Computed values

According to r²SCAN+rVV10, SiH2Cl2 on the GaN(0001) surface with 3/4 ML OH and 1/4 ML H2O on the top Ga atoms (coverage 0.95 per nm², reacted: split into SiOH3Cl (with OH from the surface, unbound) and Cl (on Ga), 1 Si-Cl bond opened) (remark: not checked against measurements; the slab has an unscreened polarization field; the surface is metastable, as it has a lower form; other products may be lower) has a reactive adsorption energy E_ads vs. gas-phase adsorbate (more negative = stronger binding) of -1.18 eV. At the HSE06-D3//r²SCAN+rVV10 level, Hf(MeCp)2Me(OMe) adsorbed on Si(100)-(2×1), with one Cl on each dimer atom (coverage 0.42 per nm², reacted: split into HfC13H17OCl (with Cl from the surface, unbound) and CH3 (on Si), 1 Hf-C bond opened) (remark: not checked against measurements; other products may be lower) shows a reactive adsorption energy E_ads vs. gas-phase adsorbate (more negative = stronger binding) of -1.96 eV. At the rev-vdW-DF2//r²SCAN+rVV10 level, Si(nPr)Cl3 adsorbed on dried amorphous SiO2, with strained, exposed Si and 1.4 free OH per nm² (coverage 0.69 per nm², reacted: split into SiC3H7Cl2 (on O) and Cl (on Si), 1 Si-Cl bond opened) (remark: the same calculation in r2SCAN+rVV10 missed its lab check; one small patch, and a learned potential made the glass; the surface is metastable, as it has a lower form; other products may be lower) shows a reactive adsorption energy E_ads vs. gas-phase adsorbate (more negative = stronger binding) of -2.95 eV. At the r²SCAN+rVV10 level, trisilylamine adsorbed on bare θ-TaN(0001), ending in Ta (coverage 1.12 per nm², reacted: split into Si3NH7 (on Ta) and 2 × H (on Ta), 2 Si-H bonds opened) (remark: this method missed its lab check; the surface is metastable, as it has a lower form; other products may be lower) shows a reactive adsorption energy E_ads vs. gas-phase adsorbate (more negative = stronger binding) of -9.82 eV. At the RPBE level, adsorbed B2H6 on clean NiAl(110) (coverage 1.08 per nm², reacted: split into B2H5 (on Al and Ni) and H (on Ni), 2 B-H bonds opened) (remark: the same calculation in r2SCAN+rVV10 missed its lab check; other products may be lower) shows a reactive adsorption energy E_ads vs. gas-phase adsorbate (more negative = stronger binding) of -0.54 eV. According to rev-vdW-DF2//r²SCAN+rVV10, B2H6 on am-Al2O3 with a surface OH concentration of 7.2×10¹⁴ cm⁻² (coverage 0.90 per nm², reacted: 1 of its B on 1 O, rearranged, and in the adsorbate 1 B-H bond opened) (remark: not checked against measurements; one small patch, and a learned potential made the glass; the surface is metastable, as it has a lower form; other products may be lower) has a reactive adsorption energy E_ads vs. gas-phase adsorbate (more negative = stronger binding) of -0.90 eV. According to rev-vdW-DF2//r²SCAN+rVV10, Si(OEt)4 adsorbed on bare anatase TiO2(101) (coverage 0.52 per nm², reacted: split into SiC6H15O3 (on O and Ti) and C2H5O (on Ti), 1 Si-O bond opened) (remark: not checked against measurements; other products may be lower) has a reactive adsorption energy E_ads vs. gas-phase adsorbate (more negative = stronger binding) of -1.88 eV. According to vdW-DF2, ClF3 adsorbed on the clean Ir(111) surface (coverage 0.98 per nm², reacted: split into Cl (on Ir) and 3 × F (on Ir), 3 Cl-F bonds opened) (remark: the same calculation in r2SCAN+rVV10 missed its lab check) has a reactive adsorption energy E_ads vs. gas-phase adsorbate (more negative = stronger binding) of -6.90 eV. At the vdW-DF2 level, ZrCp(NMe2)3 adsorbed on Mo(110), with half a layer of O in threefold hollows (2×1) (coverage 0.89 per nm², reacted: split into ZrC9H17N2 (on Mo and O) and C2H6N (on Mo), 1 Zr-N bond opened) (remark: not checked against measurements; other products may be lower) shows a reactive adsorption energy E_ads vs. gas-phase adsorbate (more negative = stronger binding) of -2.12 eV. At the ωB97M-V//r²SCAN+rVV10 level, SiH3(NiPr2) adsorbed on germanium (100)-(2×1) terminated with one Cl per dimer atom (coverage 0.78 per nm², reacted: split into SiC6H16NCl (with Cl from the surface, unbound) and H (on Ge), 1 Si-H bond opened) (remark: not checked against measurements; other products may be lower) shows a reactive adsorption energy E_ads vs. gas-phase adsorbate (more negative = stronger binding) of -1.16 eV. According to r²SCAN+rVV10, MeCHO adsorbed on bare Ru(0001) (coverage 0.99 per nm², reacted: split into C2H3O (on Ru) and H (on Ru), 1 C-H bond opened) (remark: this method missed its lab check; other products may be lower) has a reactive adsorption energy E_ads vs. gas-phase adsorbate (more negative = stronger binding) of -1.89 eV. According to RPBE-D3//r²SCAN+rVV10, HfCp(NMe2)3 adsorbed on bare AlN(10-10) (coverage 0.59 per nm², reacted: split into HfC9H17N2 (on Al and N) and C2H6N (on Al), 1 Hf-N bond opened) (remark: not checked against measurements; other products may be lower) has a reactive adsorption energy E_ads vs. gas-phase adsorbate (more negative = stronger binding) of -4.58 eV. According to rev-vdW-DF2//r²SCAN+rVV10, MoF6 adsorbed on fluorinated monoclinic HfO2(001) with 7.6 bridging F per nm² (coverage 0.95 per nm², reacted: split into MoF5 (on Hf and O) and F (on Hf), 1 Mo-F bond opened) (remark: not checked against measurements; one of several forms of this termination; the surface is metastable, as it has a lower form; other products may be lower) has a reactive adsorption energy E_ads vs. gas-phase adsorbate (more negative = stronger binding) of -1.46 eV. At the r²SCAN+rVV10 level, SiCl4 on bare wurtzite-structured ZnO(10-10) (coverage 0.75 per nm², reacted: split into SiCl3 (on O and Zn) and Cl (on Zn), 1 Si-Cl bond opened) (remark: not checked against measurements; other products may be lower) shows a reactive adsorption energy E_ads vs. gas-phase adsorbate (more negative = stronger binding) of -2.75 eV. At the r²SCAN+rVV10 level, octafluorocyclobutane adsorbed on bare TiN(100) (coverage 0.86 per nm², reacted: split into C4F6 (on Ti) and 2 × F (on Ti), 2 C-F bonds opened) (remark: this method missed its lab check; other products may be lower) shows a reactive adsorption energy E_ads vs. gas-phase adsorbate (more negative = stronger binding) of -4.41 eV. At the rev-vdW-DF2 level, BuSH adsorbed on W(110), with half a layer of O in threefold hollows (2×1) (coverage 0.88 per nm², reacted: split into C4H9S (on W) and H (on W), 1 S-H bond opened) (remark: not checked against measurements; other products may be lower) shows a reactive adsorption energy E_ads vs. gas-phase adsorbate (more negative = stronger binding) of -2.45 eV. At the r²SCAN+rVV10 level, Ge(OEt)4 adsorbed on bare Cu(111) (coverage 0.67 per nm², reacted: split into GeC6H15O3 (on Cu) and C2H5O (on Cu), 1 Ge-O bond opened) (remark: this method missed its lab check; other products may be lower) shows a reactive adsorption energy E_ads vs. gas-phase adsorbate (more negative = stronger binding) of -2.41 eV. According to RPBE-D3//r²SCAN+rVV10, NF3/a-InGaZnO4, clean amorphous surface (coverage 0.86 per nm², reacted: split into NO (with O from the surface, on O), F (on In and Zn) and 2 × F (on Ga), 3 F-N bonds opened) (remark: not checked against measurements; one small patch, and a learned potential made the glass; other products may be lower) has a reactive adsorption energy E_ads vs. gas-phase adsorbate (more negative = stronger binding) of -5.47 eV. According to r²SCAN+rVV10, adsorbed Br2 on clean RuAl(110) (coverage 1.00 per nm², reacted: split into 2 × Br (on Ru), 1 Br-Br bond opened) (remark: this method missed its lab check) has a reactive adsorption energy E_ads vs. gas-phase adsorbate (more negative = stronger binding) of -4.90 eV. According to rev-vdW-DF2//r²SCAN+rVV10, clean monoclinic ZrO2(-111) substrate after H2O2 adsorption (coverage 0.75 per nm², reacted: split into O2H (on Zr) and H (on O), 1 O-H bond opened) (remark: other products may be lower) has a reactive adsorption energy E_ads vs. gas-phase adsorbate (more negative = stronger binding) of -1.92 eV. According to RPBE-D3//r²SCAN+rVV10, adsorbed SiCl4 on hydroxylated bixbyite-type Y2O3(111), 3.1 bridging OH/nm² (coverage 0.52 per nm², reacted: split into SiCl3 (on O and Y) and Cl (on Y), 1 Si-Cl bond opened) (remark: not checked against measurements; other products may be lower) has a reactive adsorption energy E_ads vs. gas-phase adsorbate (more negative = stronger binding) of -3.32 eV. At the r²SCAN+rVV10 level, TiBr4 adsorbed on bare CoSi2(111), ending in a Si-Co-Si trilayer (coverage 0.91 per nm², reacted: split into TiBr3 (on Co and Si) and Br (on Co and Si), 1 Br-Ti bond opened) (remark: not checked against measurements; other products may be lower) shows a reactive adsorption energy E_ads vs. gas-phase adsorbate (more negative = stronger binding) of -1.85 eV. At the rev-vdW-DF2//r²SCAN+rVV10 level, tBuOH adsorbed on Si0.5Ge0.5(100)-(2×1), with one H on each dimer atom (coverage 0.82 per nm², reacted: split into C4H9O (on Si) and H (on Ge), 1 O-H bond opened) (remark: not checked against measurements; one random arrangement of the alloy; other products may be lower) shows a reactive adsorption energy E_ads vs. gas-phase adsorbate (more negative = stronger binding) of -0.87 eV. According to RPBE, SiH3Cl/C54-TiSi2(001), clean surface (coverage 0.64 per nm², reacted: split into SiH3 (on Si and Ti) and Cl (on Ti), 1 Si-Cl bond opened) (remark: not checked against measurements; the thin slab distorts; the surface is metastable, as it has a lower form; other products may be lower) has a reactive adsorption energy E_ads vs. gas-phase adsorbate (more negative = stronger binding) of -1.51 eV. At the RPBE-D3//r²SCAN+rVV10 level, EtSH adsorbed on bare β-Si3N4(0001) (coverage 0.67 per nm², reacted: split into C2H5S (on N and Si) and H (on Si), 1 S-H bond opened) (remark: not checked against measurements; the surface is metastable, as it has a lower form; other products may be lower) shows a reactive adsorption energy E_ads vs. gas-phase adsorbate (more negative = stronger binding) of -2.96 eV.